{"compound": "rock salt stannous selenide", "system": "As dopant on a Se site, substituted fraction x = 1/16", "method": "r2SCAN+rVV10", "remark": "doubtful", "substitution energy [eV]": 0.84}